With AM05, we obtain for Zn2ZrTiN4 in P2/m (remark: doubtful: it includes the strain energy of another functional's geometry) a heat of formation of -0.78 eV/atom.